* indium gallium zinc oxide (InGaZnO4) (P2/m, monoclinic), Li_{Zn}-F_{O} complex, Ga and Zn ordered in rows, charge +1, spin 1/2, on the O site with 3 In and 1 Zn at a mean 2.12 Å, about Cs symmetry, nucleus: F with 1 Li at 2.08 Å and 3 In at 2.28 to 2.32 Å, part of the defect, 2.83 Å from the atom with the most spin: DD-PBE0 on HSE06 geometries isotropic ¹⁹F hyperfine coupling constant -2.73 MHz, b(¹⁹F) in A∥ = a + 2b 10.6 MHz, Voronoi atomic spin population ρ 0.003 electrons
* Ti substituting for Si at the (110) twin boundary in MnP-type NiSi, one solute atom per 0.68 nm²: r2SCAN (remark: not checked against measurements; the fracture surfaces are metastable) Rice-Wang change in work of separation per solute atom, solute left in its as-cleaved position (negative if embrittling) 0.58 eV, work of separation with solute minus that without, per area (solute not moved to another surface site after cleavage) 0.14 J m⁻², as-cleaved fracture-surface segregation energy relative to substitutional solute in bulk NiSi (negative = attractive) -0.37 eV
* monoclinic HfO2 (P21/c), Mg on Hf's site, net spin 0 μB at charge 0 and 1 μB at charge -1: DD-r²SCAN (remark: one charge is never the lowest (negative U); the carrier changes its orbital on the way; one vibration describes it poorly; the host also self-traps holes; from an extrapolated curve; such barriers missed their lab check, and real ones can be far lower) Marcus barrier for hole capture in charge state -1 0.23 eV
* Langmuir–Hinshelwood step cyclo[C(C)CHCHCHCH](a) + O(a) → cyclo[C(C)CCHCHCH](a) + OH(a) over Ir(111): harmonic transition-state theory on RPBE//rev-vdW-DF2 common logarithm of the rate constant of the forward reaction in s⁻¹ per site, at 200 °C and unit coverages 1.0, common logarithm of the rate constant of the forward reaction in s⁻¹ per site, at 300 °C and unit coverages 3.3, common logarithm of the rate constant of the forward reaction in s⁻¹ per site, at 400 °C and unit coverages 4.9, 300 °C reverse rate constant per site at unit coverages, log10(k/s⁻¹) 5.5
* ZrO2 in the tetragonal P42/nmc phase, on a (111) polar-phase template at +2% epitaxial strain, each phase in its own minimum-energy orientation: LDA (remark: not checked against measurements) one third of the trace of the optical dielectric tensor 5.54
* the reaction SiH3OC(CH3)(CHC(CH3)(O))* → acac* + SiH3* on Ru(10-15), acac: acetylacetonate: harmonic transition-state theory on optB88-vdW//rev-vdW-DF2 (remark: the same calculation in rev-vdW-DF2 missed its lab check on barriers; it probably has a faster way to split; only an estimate, as no saddle converged; a reactant or product has no intact minimum) 300 °C reverse rate constant per site at unit coverages, log10(k/s⁻¹) -8.8
* low-cristobalite SiO2 (101) facet terminated by single silanols at 4.9/nm², C atom (in a molecule with no bond to the surface; bonded to 3 H and C) of intact adsorbed butanal, at a coverage of 0.61/nm²: r²SCAN ΔSCF on r²SCAN+rVV10 geometries (remark: its lab check passed, but had no case like this; at best metastable, as a reacted form is lower) C 1s XPS peak position on a binding-energy scale zeroed at the adsorbate-free surface's vacuum level and calibrated with one measured line 290.44 eV
* Si(100)-(2×1), with one H on each dimer atom, reaction Ge2H6 → GeH2(GeH3)* + H* (opening one of the surface's Si-Si bonds), 1.18 nm² cell: r²SCAN+rVV10 d(Ge–Si) of the new bond in the product 2.38 Å, d(H–Si) of the new bond in the product 1.49 Å